Mn2NiRh5B2 [P4/mbm] was studied in DFT (r2SCAN), where its field gradient Vzz (Mn) equals -1.59 ×10²¹ V/m², its field gradient's asymmetry (Mn) equals 0.46, its quadrupole coupling size (Mn) equals 12.7 MHz, its highest NQR line (Mn) equals 3.66 MHz, its field gradient Vzz (Ni) equals 1.99 ×10²¹ V/m² and its field gradient's asymmetry (Ni) equals 0.15.
Rh4Zn [I4/m, tetragonal] was studied in DFT (r2SCAN), where its field gradient Vzz (Rh) equals -1.94 ×10²¹ V/m², its field gradient's asymmetry (Rh) equals 0.84, its field gradient Vzz (Zn) equals 0.64 ×10²¹ V/m², its field gradient's asymmetry (Zn) equals 0.00, its quadrupole coupling size (Zn) equals 1.88 MHz and its highest NQR line (Zn) equals 0.564 MHz.
Within r2SCAN+rVV10, TlCaCuCl4 [P21/m, monoclinic] is found to have a field gradient Vzz (Cu) of 2.73 ×10²¹ V/m², a field gradient's asymmetry (Cu) of 0.42, a quadrupole coupling size (Cu) of 14.5 MHz and a highest NQR line (Cu) of 7.49 MHz.
MgZn4Ga4 [I4/mmm] was studied in DFT (r2SCAN), where its field gradient Vzz (Mg) equals 0.13 ×10²¹ V/m², its field gradient's asymmetry (Mg) equals 0.00, its quadrupole coupling size (Mg) equals 0.648 MHz, its highest NQR line (Mg) equals 0.194 MHz, its field gradient Vzz (Zn) equals -0.87 ×10²¹ V/m² and its field gradient's asymmetry (Zn) equals 0.29.
La2MnRhO6 [C2/m] was studied in r2SCAN+U, where its field gradient Vzz (La) equals -11.7 ×10²¹ V/m², its field gradient's asymmetry (La) equals 0.95, its quadrupole coupling size (La) equals 58.1 MHz, its highest NQR line (La) equals 11.2 MHz, its field gradient Vzz (Mn) equals -3.72 ×10²¹ V/m² and its field gradient's asymmetry (Mn) equals 0.24.
Within DFT (r2SCAN), Ca2Pt2Sn [Immm, orthorhombic] is found to have a field gradient Vzz (Ca) of -2.30 ×10²¹ V/m², a field gradient's asymmetry (Ca) of 0.64, a quadrupole coupling size (Ca) of 2.27 MHz, a highest NQR line (Ca) of 0.466 MHz, a field gradient Vzz (Sn) of -7.97 ×10²¹ V/m² and a field gradient's asymmetry (Sn) of 0.72.
Within r2SCAN+rVV10, antiperovskite La3AlN [Pm-3m] is found to have a field gradient Vzz (La) of -26.8 ×10²¹ V/m², a field gradient's asymmetry (La) of 0.00, a quadrupole coupling size (La) of 133 MHz, a highest NQR line (La) of 28.6 MHz, a field gradient Vzz (Al) of 0.00 ×10²¹ V/m² and a field gradient Vzz (N) of 0.00 ×10²¹ V/m².
Within r2SCAN+rVV10, Y2PoSe2 [Immm, orthorhombic] is found to have a field gradient Vzz (Y) of 1.25 ×10²¹ V/m², a field gradient's asymmetry (Y) of 0.38, a field gradient Vzz (Po) of -13.6 ×10²¹ V/m², a field gradient's asymmetry (Po) of 0.51, a field gradient Vzz (Se) of 0.85 ×10²¹ V/m² and a field gradient's asymmetry (Se) of 0.19.